DFT (PBEsol) run on Li2BaPb3 in P6/mmm, (20-21) surface finished: work function = 3.3 eV
r2SCAN meta-GGA run on orthorhombic perovskite calcium titanate finished: electronic permittivity by r2SCAN = 5.64; vs experimental value: electronic permittivity = 6 (from n squared)
the bands' velocities (r2SCAN, with PBEsol's spin-orbit correction) run on Hf4ZrC4 in I4/m finished: plasma energy in r2SCAN, with any correction for spin-orbit coupling = 3.33 eV
HSE06 hybrid DFT run on MgPtAu2O4 in C2/m finished: formation energy = -0.9 eV/atom
r2SCAN meta-GGA run on FeGeSi30 in P1 finished: volume = 20 Å³/atom
r2SCAN meta-GGA run on Sc5Ge2Se2 in Cmce, No. 64 finished: computed band gap = 0.0 eV
Meep, on r2SCAN run on GdPt2Ga2 in P4/nmm, No. 129 finished: wire-grid extinction ratio at 365 nm = 22.5 dB, wire-grid transmittance at 365 nm = 65 %
r2SCAN meta-GGA run on ThSc4 in Cmmm, No. 65 finished: volume = 26 Å³/atom
r2SCAN meta-GGA run on La2Ni4ZnSi3 in P4mm, No. 99 finished: formation energy = -0.6 eV/atom
r2SCAN+rVV10 run on Ba2GeP2 in P21/c finished: formation energy = -1.1 eV/atom
HSE06 hybrid DFT run on Mg3NiO4 in R-3m finished: computed least direct gap = 5.44 eV
r2SCAN meta-GGA run on WAlB in Cmcm, (150) surface finished: work function = 4.6 eV
r2SCAN meta-GGA run on Al2O3 in Pna21 finished: electronic permittivity by r2SCAN = 3.03; vs experimental value: Al2O3 (phase not stated): electronic permittivity = 3.1 (square of refractive index)
HSE06 hybrid DFT run on Hg3GeO4 in P1, No. 1 finished: computed band gap = 2.8 eV
PBEsol, with the gap widened to HSE06's run on neodymium indate (NdInO3) in Pnma, No. 62 (remark: 4f levels left out) finished: electronic permittivity with the gap widened to HSE06's = 4.3, static permittivity with the gap widened to HSE06's = 27.9
DD-r2SCANH with spin-orbit coupling run on Al2SbP in I-42d finished: excess of the least direct gap over the band gap by DD-r2SCANH = 0.00 eV
perturbation theory (r2SCAN) run on LiGaTeS in Pna21, No. 33, temperature: 600, bands: hse06, carriers: electrons, doping: 19 finished: electronic permittivity, as AMSET was given it = 5.9
Boltzmann equation in PET-MAD, on a structure that the potential relaxed and DFT didn't run on Sn5Te6 in C2/m, No. 12, temperature: 300 (remark: without scattering by electrons; metallic, and in good metals electrons carry most of the heat; the lattice part leaves out scattering by electrons, so may be too high) finished: lattice thermal conductivity along b at 300 K by the Boltzmann equation in a learned potential = 1.08 W/(m K), lattice thermal conductivity along c at 300 K by the Boltzmann equation in a learned potential = 1.41 W/(m K)
r2SCAN meta-GGA run on Ta7Mo5 in Cmmm, No. 65, (150)-oriented surface finished: surface energy = 3.0 J/m2
Boltzmann equation in r2SCAN run on delafossite silver aluminate in R-3m, No. 166 finished: share of the lattice thermal conductivity that is tunnelling between modes at 300 K by the Boltzmann equation in r2SCAN = 0.41 %, ratio of the best direction's lattice thermal conductivity to the worst's at 300 K by the Boltzmann equation in r2SCAN = 1.23, lattice thermal conductivity in its worst direction at 300 K by the Boltzmann equation in r2SCAN = 37.38 W/(m K), mean width of the phonons, as a share of their frequency, at 300 K by the Boltzmann equation in r2SCAN = 0.86 %, mean lattice thermal conductivity in r2SCAN at 300 K = 43.1 W/(m K)
r2SCAN meta-GGA run on CsNdHgSe3 in Cmcm, (010) surface (remark: 4f levels left out) finished: ionization energy = 3.2 eV
r2SCAN+D4 run on YSe5 in Cmcm, No. 63, (010)-oriented surface finished: surface energy = 0.1 J/m2
r2SCAN+rVV10, with independent particles run on LiSb4Se7 in P-3m1 finished: film's extinction coefficient k at 248 nm = 2.81, film's refractive index n at 248 nm = 1.16
r2SCAN+D4 run on Ge2Te3 in P1, No. 1, temperature: 100 finished: lattice thermal conductivity in its best direction at 100 K by the Boltzmann equation in r2SCAN = 1.78 W/(m K), mean lattice thermal conductivity with one isotope of each element at 100 K by the Boltzmann equation in r2SCAN = 1.35 W/(m K), share of the heat-carrying phonons' scattering that is by four-phonon collisions at 100 K by the Boltzmann equation in r2SCAN = 10.0 %, free path beyond which half of the heat is carried at 100 K by the Boltzmann equation in r2SCAN = 54.4 nm, lattice thermal conductivity along a at 100 K by the Boltzmann equation in r2SCAN = 1.78 W/(m K), lattice thermal conductivity along b at 100 K by the Boltzmann equation in r2SCAN = 1.44 W/(m K)
r2SCAN meta-GGA run on Lu2WO6 in P2/c, No. 13, (013)-oriented surface finished: surface energy = 1.0 J/m2
r2SCAN+rVV10 run on InTeS in P21/c, No. 14 finished: volume = 28 Å³/atom
HSE06 hybrid DFT run on rock-salt zinc sulfide in Fm-3m, No. 225 finished: computed least direct gap = 3.45 eV; vs experimental value: ZnS (β, F-43m): band gap = 3.66 eV
r2SCAN meta-GGA run on ThSi2-type BaGe2 in I41/amd finished: bulk modulus = 44 GPa
r2SCAN meta-GGA run on Hf2Co21B6 in Fm-3m finished: largest atomic moment = 2.13 μB, magnetisation = 1.10 T, size of the spin polarisation at Fermi level = 61 %, lead of parallel spins over the best other order = 20 meV per magnetic atom
r2SCAN+DMFT at 600 K with no U on the anions and a fixed double counting, paramagnetic, from the conductivity under 0.5 eV run on alpha-manganese arsenide in P63/mmc, No. 194, double counting: fixed, bands: r2scan, kelvin: 600, wavelength: 5000 finished: plasma energy of the conductivity under 0.5 eV by DMFT = 3.61 eV
the Bethe-Salpeter equation for an X-ray absorption spectrum (on r2SCAN's bands) run on BaSr4O5 in R-3m, No. 166 finished: cross-section at the first peak of the O K edge by the Bethe-Salpeter equation = 1.62 Mb
at 1550 nm, r2SCAN carried to HSE06's gap by Miller's rule run on Rb2HgSnS4 in C2, No. 5 finished: largest phase-matched effective d at 1550 nm = 9.74 pm/V, d for like polarisations at 1550 nm in the best direction = 15.88 pm/V, powder's d at 1550 nm = 8.92 pm/V, phase-matched d²/n³ at 1550 nm = 10.89 pm²/V²